HfO₂, diffusion of interstitial Fe, monoclinic, 3+ charge state, unpaired electrons: 3
functional: HSE
remark: If the spin changes on the way, to 5 unpaired electrons, the barrier in r2SCAN could be as low as 3.09 eV; If the spin changes on the way, to 5 unpaired electrons, the barrier in HSE06 could be as low as 2.86 eV; this method missed its lab check
migration barrier in all three dimensions: 3.34 eV

trigonal La₂O₃ (P3̄m1, No. 164), vacancy-mediated Ca diffusion on the La sublattice, hexagonal, 4- charge state
functional: r²SCAN
remark: The guest and the vacancy have formal charges of one sign, so they may repel, and be kept together only by the definition
migration energy barrier Em parallel to the (0 0 1) plane: 1.61 eV
energy at the top of the highest solute-atom jump: 1.61 eV
three-dimensional diffusion barrier (upper limit): 1.68 eV

TeZn, diffusion of interstitial H, 1- charge state
functional: RPA+ on r²SCAN's orbitals
remark: this method missed its lab check
migration barrier in all three dimensions: 1.01 eV

cubic BN (F4̄3m, No. 216), vacancy-mediated F diffusion on the N sublattice, zinc-blende, 3+ charge state
functional: r²SCAN
remark: The guest and the vacancy have formal charges of one sign, so they may repel, and be kept together only by the definition
energy barrier for three-dimensional migration: 6.07 eV
energy at the top of the highest solute-atom jump: 4.36 eV